First-principles data

Q: What does r²SCAN+rVV10 give for Cu/Os(0001) (single adatom)?
A: The nearest-neighbour distance to Os at the saddle point for the most facile hop is 2.44 angstrom, the adatom z coordinate at the saddle point of the easiest hop, with the clean surface's topmost atom at z = 0 is 1.99 angstrom, the q_Bader(TS), lowest-barrier hop is 0.16 e and the magnitude of the adatom's Hirshfeld magnetic moment (spin only) at the easiest hop's transition state is 0.00 μB.